Pd3Pt3Au2 (C2/m, monoclinic) by r2SCAN meta-GGA => μ0M 0.056 T, Fermi-level spin polarization -10 %
C12H9Cl2CuN3S (Cc, monoclinic) by HSE06 hybrid DFT => calculated band gap 1.87 eV
Sc3Ir4P4 (Immm, orthorhombic) by r2SCAN meta-GGA => Drude plasma frequency 3.36 eV, square root of the mean-square Fermi velocity 4.49 ×10⁵ m/s, ρ0 × λ 21.1 ×10⁻¹⁶ Ω m², lowest Drude plasma frequency 2.10 eV, maximum plasma frequency 3.92 eV, resistivity × MFP along the best axis 16.4 ×10⁻¹⁶ Ω m²
Ca2Ni2Al3 (C2/m) by r2SCAN meta-GGA => shear elastic modulus 44.9 GPa, E 111 GPa, Poisson's ratio 0.24, calculated density 3.53 g cm⁻³, bulk modulus −V(∂P/∂V) 68.5 GPa, universal anisotropy 1.2
AgInF4 (P2_1/c, monoclinic) by r2SCAN meta-GGA => effective mass of electrons at an angle of 7° to [10−1] 0.50 m0, effective mass of electrons in the plane perpendicular to that direction 0.46 m0
Mn2WSe4 (P1) by r2SCAN meta-GGA => average Bader volume per W atom 15.3 Å³, average Bader volume per Mn atom 10.9 Å³, average Bader volume per Se atom 29.0 Å³
FePt4Zn3 (Pmma, orthorhombic) by r2SCAN meta-GGA => formation energy per atom -0.53 eV atom⁻¹
KNaCe2S4 (Imma, orthorhombic) by r²SCAN+rVV10 => electron band mass 0.88 m0
Mg14ZnCoO16 (Pmmm, orthorhombic) by r²SCAN+U => electron occupation of the 3d subshell per zinc atom 9.9, occupied Zn 3d band centre relative to the VBM -5.06 eV, electron occupation of the 3d subshell per cobalt atom 7.2, occupied Co 3d band centre relative to the VBM -2.62 eV, electron occupation of the 2p subshell per oxygen atom 5.5, occupied O 2p band centre relative to the VBM -2.99 eV
La2Pd2Ag (P4/mbm) by r2SCAN meta-GGA => formation energy per atom -0.71 eV atom⁻¹
KZnPuO5 (C2/c, monoclinic) by r²SCAN shifted to the HSE06 gap => RI at 589 nm (along b) 2.32, n (λ = 589 nm, E at 13° to a) 2.33, index of refraction at 589 nm for light polarized 13° from the c-axis 2.39
LaScZn2 (P4/mmm, tetragonal) by r2SCAN meta-GGA => real part of the relative permittivity at 633 nm -0.24, optical dielectric constant (imaginary part, 633 nm) 20